Computed values

[HISS] IrCuMo4WTa (Pmm2, no. 25), under biaxial strain of +1% in the (010) plane: computed band gap = 0.0 eV
[r2SCAN+SOC] Mn2S3 (R-3c, no. 167), under 6 GPa: average DOS within approximately ±0.2 eV of the Fermi level = 0.409 states/eV per atom, max. atomic spin moment m_s = 2.596 Bohr magnetons, magnitude of the largest atomic orbital magnetic moment = 0.005 Bohr magnetons
[DFT (PBEsol)] LiUFe4As4 (Cmmm): mass density = 8.634 g/cm³, average nearest-neighbor distance = 2.420 angstrom, unit-cell edge length a = 5.516 angstrom, lattice constant c = 5.495 angstrom, average nearest-neighbor distance at the 5-coordinate As site = 2.324 angstrom
[DFT (PBEsol)] Pt7Ni4 (P-1), +2% biaxial strain in the (010) plane, other dimensions held: net magnetic moment μ = 0.5 μ_B/atom
[WC] PtNiW2 (Pmmm, no. 47): average DOS within approximately ±0.2 eV of the Fermi level = 0.727 states/eV per atom, ⟨v_F⟩ = 3.726 10⁵ m/s
[rev-vdW-DF2] Bi2In4Se9 (P-1, no. 2): volume = 27 Å³ per atom
[LDA+SOC] Rn (Im-3m, no. 229), under 6 GPa: computed lowest direct band-gap energy E_dir = 3.160 eV
[PET-OMat-S (machine-learned potential)] Nb2Ta3CN4 (P3m1, no. 156): elastic constant C44 = 178.7 GPa, isotropic Poisson ratio (VRH) = 0.239, aggregate compressional wave velocity V_P = 7.047 km/s, aggregate shear-wave velocity V_S = 4.124 km/s, Θ_D (elastic) = 609.9 K
[HSE06+BSE] Sr3Ga3Ge2TaO14 (P321, no. 150): binding energy E_b of the lowest-energy direct exciton = 0.782 eV, E_opt (first bright exciton) = 4.655 eV, RI at 589 nm (incl. excitons) = 1.936
[mBEEF] TiVSi (P4/nmm): ΔE_f = -0.7 eV/atom
[DFT-LDA] Hf2GeSiO8 (P2/m, no. 10): computed band gap = 1.6 eV
[PET-MAD-S 1.6 (machine-learned potential)] NbAsO5 (P4/nmm): lowest zone-centre optic mode frequency (negative when imaginary) = -88.40 cm-1
[DFT (r2SCAN)] Cu3AsSe4 (Pc, no. 7): ΔE_f = -0.2 eV/atom [experiment: Cu3AsSe4 (I-42m): formation enthalpy = -157.2 kJ/mol, or -0.2037 eV/atom (298 K, EMF)]
[SevenNet-0 (machine-learned potential)] Cu4PbSiS4Se2 (Cm), -3.6% biaxial strain in the (001) plane: volume = 20 Å³ per atom
[hybrid DFT (HSE06)] CdMg2CaTe3Se (Fmm2, no. 42): volume = 27 Å³ per atom
[DFT-LDA] BeMgSe2 (P3m1, no. 156): computed lowest direct band-gap energy E_dir = 2.622 eV
[rVV10] PbSnAs2 (R3m, no. 160): computed band gap = 0.0 eV
[DFT (r2SCAN)] Co2Ru2NbAl (Imm2, no. 44): ΔE_f = -0.1 eV/atom
[DFT (r2SCAN)] Ta2B (I4/mcm): average DOS within approximately ±0.2 eV of the Fermi level = 0.422 states/eV per atom
[TPSS] CsGeSb (P63mc, no. 186): average electron effective mass = 0.63 m₀
[DFT (PBEsol)] InTi4N3 (P63/mmc, no. 194): G_VRH = 141.1 GPa, VRH Young's modulus = 343.7 GPa, elastic constant C11 = 403.8 GPa, elastic constant C12 = 103.4 GPa, elastic constant C13 = 115.7 GPa, elastic constant C33 = 354.1 GPa
[DFT (PBEsol)] PbAg2Te3 (Cmc21, no. 36): average DOS within approximately ±0.4 eV of the Fermi level = 0.583 states/eV per atom
[MACE-MPA-0 (machine-learned potential)] Hg2Mn2SeTe3 (Cm, no. 8) (remark: without LO-TO splitting): maximum zone-center phonon frequency (no LO-TO splitting) = 198 cm-1
[DFT (PBEsol)] GdNi2Al5 (Immm): average DOS within approximately ±0.2 eV of the Fermi level = 0.341 states/eV per atom, spin polarisation in the vicinity of the Fermi level = -7.42 %, max. atomic spin moment m_s = 6.790 Bohr magnetons